Computed values

Calculations on an arsenic atom occupying an oxygen lattice site (As_O) in baddeleyite-type HfO2 (threefold O site, charge +5, As relaxed off the site, like an interstitial beside a vacancy) with r2SCAN yield an off-center displacement of As of 1.87 angstrom.